First-principles data

Crystal	Case	Theory	Remark	Interatomic distance between bonded Cl and Nb atoms [Å]	Vertical distance above the highest heavy atom of the adsorbate-free surface [Å]
clean (110)-oriented RuAl surface	Cl atom (bonded to Nb) of intact adsorbed NbCl5, surface coverage 1.00 nm⁻²	r2SCAN+rVV10	at best metastable, as a reacted form is lower	2.38	4.7